Ba2Sr2SnS5 (P1), ordering with P1 symmetry, 56% of pairs unlike by vdW-DF2 (remark: doubtful) -> mean electron mass 0.49 m_e
C10Br8 (P21/c) by vdW-DF3-opt2 -> mean electron mass 1.38 m_e